First-principles data

Within PBEsol on r²SCAN geometries, the point defect Zr(Sc) in ScAl (Pm-3m, No. 221) (remark: not checked against measurements) is found to have a Zr impurity formation energy, referenced to bulk Zr and bulk Sc of 0.25 eV.
an Ga atom inserted into amorphous HfO2 (charge state 0, averaged over the lowest-energy site in each cell) was studied in r2SCAN meta-GGA (remark: not checked against measurements; a learned potential made the glass; charge or spin leaves the guest in some cells; the glass settled further in some cells), where its dissolution energy relative to bulk Ga equals 2.14 eV and its solution energy with a gas-phase Ga atom as reference equals -0.70 eV.
The point defect Zr(Nb) in NbAl3 (I4/mmm, No. 139) (chemical-potential range limited by precipitation of the pure elements or by vacancies forming spontaneously, without other compounds as competing phases) was studied in PBEsol on r²SCAN geometries (remark: not checked against measurements), where its defect formation energy of dissolved Zr, Nb-rich chemical potentials, bulk Zr reference equals -0.04 eV and its defect formation energy of dissolved Zr, Al-rich chemical potentials, bulk Zr reference equals -1.73 eV.
an Ag atom inserted into amorphous Zr2Al2O7 (charge q = -1, E_F − E_VBM = E_g/2, mean of the per-cell minimum-energy sites) was studied in PBEsol on r²SCAN geometries (remark: not checked against measurements; a learned potential made the glass; charge or spin leaves the guest in some cells), where its dissolution energy relative to bulk Ag equals 3.85 eV and its solution energy with a gas-phase Ag atom as reference equals 0.76 eV.
Interstitial Sb in Ta4N5 (I4/m) was studied in RPBE on r²SCAN geometries (remark: not checked against measurements; a lower, disordered structure isn't counted; a lower resting form isn't counted; it pushes an atom of Ta off its site), where its dissolution energy of Sb, referenced to bulk Sb equals 7.11 eV.
Within RPBE on r²SCAN geometries, the point defect Ni(Si) in Pd2Si (P-62m, No. 189) (most stable of the symmetry-inequivalent sites, chemical-potential limits from the pure elements or the onset of spontaneous vacancies, other compounds neglected) (remark: not checked against measurements) is found to have a defect formation energy of dissolved Ni, Pd-rich chemical potentials, bulk Ni reference of -0.10 eV and a defect formation energy of dissolved Ni, Si-rich chemical potentials, bulk Ni reference of 1.88 eV.
Within PBEsol on r²SCAN geometries, the point defect Y(Al) in Ti2AlN (P63/mmc, No. 194) (remark: not checked against measurements) is found to have an Y impurity formation energy, referenced to bulk Y and bulk Al of 2.03 eV.
Within optB86b-vdW on r²SCAN geometries, the point defect Cr(Ta) in TaN (P-62m, No. 189) (most favorable crystallographically distinct site) (remark: not checked against measurements; may not be converged with the cell's size) is found to have a Cr impurity formation energy, referenced to bulk Cr and bulk Ta of 1.78 eV.
Within PBEsol on r²SCAN geometries, the point defect In(C) in V2AlC (P63/mmc, No. 194) (remark: not checked against measurements) is found to have an In impurity formation energy, referenced to bulk In and diamond of 8.96 eV.
an extra Ag atom in OSG (SiCOH) with a methyl group on every Si (charge state 0, averaged over the lowest-energy site in each cell) was studied in PBEsol on r²SCAN geometries (remark: not checked against measurements; the glass is a bond-switching model), where its dissolution energy relative to bulk Ag equals 2.85 eV and its solution energy with a gas-phase Ag atom as reference equals -0.24 eV.
an Hf atom inserted into amorphous InGaZnO4 (charge q = +4, E_F − E_VBM = E_g/2, mean of the per-cell minimum-energy sites) was studied in r2SCAN meta-GGA (remark: not checked against measurements; a learned potential made the glass), where its dissolution energy relative to bulk Hf equals -8.54 eV and its solution energy with a gas-phase Hf atom as reference equals -14.90 eV.
Within RPBE on rescaled r²SCAN geometries, the V_Al–S complex in TiAl3 (I4/mmm, No. 139) (symmetry-distinct Al site of lowest energy, 4 S–Ti and 8 S–Al contacts, vacancy creation included, S via conversion of H2S to H2, elemental Al reservoir) (remark: not checked against measurements) is found to have a heat of solution without zero-point correction of 0.42 eV and a solution energy including r2SCAN zero-point energy of 0.33 eV.
one Sc interstitial in FSG (SiOF) with 7% F (charge state 0, averaged over the lowest-energy site in each cell) was studied in r2SCAN meta-GGA (remark: not checked against measurements; the glass is a bond-switching model), where its dissolution energy relative to bulk Sc equals 0.84 eV and its solution energy with a gas-phase Sc atom as reference equals -3.17 eV.
Within r2SCAN meta-GGA, an extra Ge atom in amorphous Ni50Zr50 (relaxed from the largest voids, mean over sites) (remark: not checked against measurements; a learned potential made the glass) is found to have a dissolution energy relative to bulk Ge of -0.96 eV.
Within PBE0-D3(BJ) on r²SCAN+rVV10 geometries, one H2 molecule in glassy Ta3N5 (guest in the most stable position of one cell, its centre 2.43 Å from the nearest atom of the empty glass, nearest guest–host pair H–N at 2.11 Å) (remark: not checked against measurements; a learned potential made the glass; for the intact gas, which may also react with the glass) is found to have a ΔE_sol (free gas → dissolved state, negative if exothermic) of 0.09 eV.
The point defect In(Nb) in Nb4N3 (I4/mmm, No. 139) (most favorable crystallographically distinct site) was studied in optB86b-vdW on r²SCAN geometries (remark: not checked against measurements), where its In impurity formation energy, referenced to bulk In and bulk Nb equals 3.66 eV.
Within optB86b-vdW on r²SCAN geometries, Fe on Ni's site in NiSi2 (Fm-3m) (remark: not checked against measurements) is found to have a Fe impurity formation energy, referenced to bulk Fe and bulk Ni of -0.69 eV.
Au on Ru's site in Ru2Al3 (I4/mmm) was studied in r2SCAN meta-GGA (remark: not checked against measurements), where its Au impurity formation energy, referenced to bulk Au and bulk Ru equals 0.72 eV.
The point defect Y(Hf) in HfC (Fm-3m, No. 225) was studied in optB86b-vdW on r²SCAN geometries (remark: not checked against measurements), where its Y impurity formation energy, referenced to bulk Y and bulk Hf equals 2.00 eV.
Within optB86b-vdW on r²SCAN geometries, the point defect Ir(Zr) in Zr (P63/mmc, No. 194) (remark: not checked against measurements) is found to have a dissolution energy of Ir, referenced to bulk Ir of -0.69 eV.
Within rev-vdW-DF2 on r²SCAN+rVV10 geometries, one Ne atom in glassy ZnSnO3 (guest in the most stable position of one cell, its centre 2.44 Å from the nearest atom of the empty glass, nearest guest–host pair Ne–O at 2.53 Å) (remark: not checked against measurements; a learned potential made the glass; the energy may include a settling of the glass) is found to have a ΔE_sol (free gas → dissolved state, negative if exothermic) of 0.42 eV.
Within RPBE on r²SCAN geometries, the point defect Ru(Ni) in Ni3Si (Pm-3m, No. 221) (remark: not checked against measurements) is found to have a Ru impurity formation energy, referenced to bulk Ru and bulk Ni of 0.78 eV.
The point defect Nb(Al) in RuAl (Pm-3m, No. 221) was studied in optB86b-vdW on r²SCAN geometries (remark: not checked against measurements), where its Nb impurity formation energy, referenced to bulk Nb and bulk Al equals -0.14 eV.
an extra Ir atom in amorphous Zr2Al2O7 (charge +1, Fermi level at mid-gap, mean over cells' lowest sites) was studied in DD-PBE0 on r²SCAN geometries (remark: not checked against measurements; a learned potential made the glass), where its solution energy with a gas-phase Ir atom as reference equals -3.93 eV.